Calculated properties

* NbAs [I41md], free-standing 1.13 nm thick (112) film, 10 atomic layers, unlike faces with the top one Nb-terminated, with 3.2 H atoms/nm² adsorbed in an ordered layer on the top face: r2SCAN (remark: not checked against measurements; magnetic here, unlike the bulk, perhaps spuriously) [E(slab + n H) − E(slab) − (n/2) E(H2)]/n without ZPE -0.87 eV